Calculated properties

| Formula | Case | Functional | Mean in-plane stress (positive if tensile) [GPa] |
|---|---|---|---|
| monoclinic (P21/c) Hf0.5Zr0.5O2 with Ce on 6.25% of the cation sites | clamped to the polar phase's (001) plane at +3% biaxial strain, in its own lowest orientation, one quasi-random Hf15Zr15Ce2O64 cell | r²SCAN+rVV10 | 3.9 |